Simulation summary

At the PET-OMat-S (machine-learned potential) level, Ba2SrSi6 [P-3m1] shows a lowest optical phonon at the zone centre (negative if imaginary) of 62.38 cm⁻¹. At the r²SCAN level, a neutral vacancy on the tin sublattice (site 2 of 2) in Sn3Si4Ge7 [I-4m2] (28-atom cell, chemical potentials of the pure elements) (remark: doubtful: it includes the strain energy of another functional's geometry) shows a defect formation energy of 3.09 eV. At the GGA-PBEsol level, Na2LiN3O6 [Imm2] shows a volume of 12.2 Å³/atom. According to GGA-PBEsol, the (101) surface of MoCo [P4/mmm] (12.8 Å film) has a density of states within about 0.2 eV of the Fermi level of 0.975 states/eV per atom. According to GGA-PBEsol, LiMg2Pt(110) surface [Fm-3m] (film 6.8 angstroms in thickness) has a surface energy of 1.13 J/m2. At the rSCAN level, Co5Cu [Cm] (remark: doubtful: it includes the strain energy of another functional's geometry) shows an energy of formation of 0.07 eV/atom. At the HSE06@PBE level, antimony substituting for phosphorus in Na3As-type sodium phosphide (1 of 6 replaced) shows a computed widest gap near the Fermi level of 1.005 eV and a computed gap between filled and empty levels of 1.005 eV. According to PBE+D3(BJ), phosphorus substituting for sulfur in molybdenite (molybdenum disulfide) [P63/mmc] (doped with 25% phosphorus) has a lattice constant a of 3.142 Å, a lattice constant c of 11.85 Å, a mean distance from the doped site to its 3 nearest neighbours of 2.433 Å and a change in volume per atom of -2.202 %.